Within DFT-r2SCAN, the (1 0 0) CoFeNiPt surface [I-4m2, no. 119] (7.3 Å thick layer) is found to have a near-Fermi-level density of states (DOS, window half-width ≈ 0.2 eV) of 0.789 states/eV per atom, a spin polarisation in the vicinity of the Fermi level of -65.24 % and a largest atomic spin magnetic moment of 3.286 Bohr magnetons. Within r²SCAN+rVV10, Cr<sub>4</sub>FeNb<sub>5</sub> [P4/mmm, no. 123] is found to have a near-Fermi-level density of states (DOS, window half-width ≈ 0.2 eV) of 0.810 states/eV per atom, a spin polarisation in the vicinity of the Fermi level of -41.07 % and a largest atomic spin magnetic moment of 1.662 Bohr magnetons. CrGa<sub>3</sub>Ti<sub>4</sub> [I4/mmm, no. 139] was studied in SOGGA, where its near-Fermi-level density of states (DOS, window half-width ≈ 0.2 eV) equals 0.776 states/eV per atom. Within DFT-HSE06, a (101)-oriented film of Al<sub>2</sub>CuSc<sub>3</sub> (parent-cubic {310} orientation, thickness of about 12 Å, with replacement of the outermost aluminum by magnesium) is found to have a near-Fermi-level density of states (DOS, window half-width ≈ 0.2 eV) of 0.572 states/eV per atom. Within DFT (LDA), the (1 0 0) IrRh<sub>3</sub> surface [I4/mmm, no. 139] (3.8 Å thick layer) is found to have a near-Fermi-level density of states (DOS, window half-width ≈ 0.2 eV) of 2.043 states/eV per atom. Hf2MoPd [P4/mmm] was studied in DFT-r2SCAN, where its near-Fermi-level density of states (DOS, window half-width ≈ 0.2 eV) equals 0.619 states/eV per atom and its average v<sub>F</sub> equals 4.416 10⁵ m/s. the (0 1 0) B<sub>2</sub>Rh<sub>2</sub>Sr surface [Fddd, no. 70] (7.0 Å thick layer) was studied in r²SCAN+D3(BJ)-ATM, where its near-Fermi-level density of states (DOS, window half-width ≈ 0.2 eV) equals 0.379 states/eV per atom. Within DFT-PBEsol, the (1 1 0) post-perovskite calcium iridate surface (9.0 Å thick layer) (remark: doubtful) is found to have a near-Fermi-level density of states (DOS, window half-width ≈ 0.2 eV) of 0.473 states/eV per atom and a largest atomic spin magnetic moment of 0.000 Bohr magnetons.